First-principles data

DFT-r2SCAN gives Ga12Al4AsN13P2 (space group P3m1) (far pair) a unit cell dimension a of 6.585 Å, a unit-cell parameter c of 21.67 Å and a shortest As–As distance of 5.252 Å.
DFT-PBEsol predicts that Si substituting for As (next to 1 As, 2 Co and 1 Fe) in FeCoAs4 (space group P2/m) (1 in 16) has a unit cell dimension a of 5.205 Å, a b-axis length of 2.875 Å, a unit-cell parameter c of 5.876 Å, an average of the 4 shortest interatomic distances from the doping site of 2.354 Å and a relative change in volume per atom of -1.016 %.
DFT-r2SCAN predicts that Hf substituting for Zr (site 3 of 3) in Zr5Ru (space group P4/mmm) (1 in 20) has a unit cell dimension a of 3.261 Å, a unit-cell parameter c of 11.97 Å, an average of the 12 shortest interatomic distances from the doping site of 3.195 Å and a relative change in volume per atom of -0.158 %.
DFT-r2SCAN gives the point defect Ba_La in Ca3 La1 Pd4 (space group P4/mmm) (substituted fraction x = 1/4) a unit cell dimension a of 3.579 Å, a unit-cell parameter c of 14.08 Å, an average of the 8 shortest interatomic distances from the doping site of 3.290 Å and a relative change in volume per atom of 0.688 %.
r2SCAN+D3(BJ) gives the point defect Bi_Te (site 5 of 7) in Hf1 Se1 Te7 Zr3 (space group Pm) (substituted fraction x = 1/14) a unit cell dimension a of 6.831 Å, a b-axis length of 3.946 Å, a unit-cell parameter c of 13.35 Å, an average of the 3 shortest interatomic distances from the doping site of 2.998 Å and a relative change in volume per atom of -1.021 %.
DFT-r2SCAN predicts that the point defect Bi_Sn in Ga1 Ir2 Sn1 Sr1 (space group Cmme) (substituted fraction x = 1/6) has a unit cell dimension a of 6.235 Å, a b-axis length of 6.229 Å, a unit-cell parameter c of 10.70 Å, an average of the 5 shortest interatomic distances from the doping site of 2.696 Å and a relative change in volume per atom of 0.582 %.
DFT-r2SCAN gives Al2 Mg1 O4 (space group I4_1/amd) a unit cell dimension a of 5.712 Å and a unit-cell parameter c of 8.077 Å.
DFT-r2SCAN gives the point defect Li_In in In1 N1 (substituted fraction x = 1/18) a unit cell dimension a of 3.540 Å, a unit-cell parameter c of 5.708 Å, an average of the 4 shortest interatomic distances from the doping site of 2.170 Å and a relative change in volume per atom of -0.682 %.
DFT-r2SCAN gives the point defect S_P (site 1 of 3) in Al2 B6 N5 P3 (space group P3m1) (with 16.7% sulfur) a unit cell dimension a of 2.952 Å, an average of the 4 shortest interatomic distances from the doping site of 1.900 Å and a relative change in volume per atom of -0.353 %.
DFT-HSE06 gives the point defect Mg_Zr in m-ZrO2 (substituted fraction x = 1/8) a unit cell dimension a of 5.208 Å, a b-axis length of 5.158 Å, a unit-cell parameter c of 5.289 Å, an average of the 7 shortest interatomic distances from the doping site of 2.172 Å and a relative change in volume per atom of -0.347 %.
DFT-r2SCAN gives Li1 Nb3 O8 (space group Cm) a unit cell dimension a of 12.98 Å, a b-axis length of 3.834 Å and a unit-cell parameter c of 6.750 Å.
DFT-PBEsol gives Ir2 S3 (space group Pbcn) a unit cell dimension a of 8.425 Å, a b-axis length of 5.995 Å, a unit-cell parameter c of 6.118 Å, a mass density of 10.33 g/cm^3, a nearest-neighbor distance averaged over all atoms of 2.317 Å and a mean separation ⟨d⟩ between sulfur and its 4 closest neighbors of 2.363 Å. Experiment gives it a density of 10.2 g/cm³ (orthorhombic, 298 K).